Computed values

isolated slab with 6 metal-atom layers built from bulk ferroelectric Pca21 Hf0.5Zr0.5O2 in the (010) orientation, polar axis c, Hf and Zr in alternate planes, with 4 H2O taken up on each face per 27 Å² cell by PBEsol on r2SCAN+rVV10 geometries (remark: not checked against measurements; some molecules are loosely bound and turn easily; sensitive to the arrangement of H) → absolute electrostatic potential energy difference between the vacuum regions on either side of the slab 0.01 eV
isolated slab with 8 metal-atom layers built from bulk ferroelectric Pca21 ZrO2 in the (110) orientation, polar axis c, with 1 HF taken up on each face per 37 Å² cell by HSE06 on r2SCAN+rVV10 geometries (remark: not checked against measurements; sensitive to the arrangement of H) → absolute electrostatic potential energy difference between the vacuum regions on either side of the slab 0.01 eV, ionization energy shift with respect to the bare film (referenced to the bulk band edge, average of both faces) 1.51 eV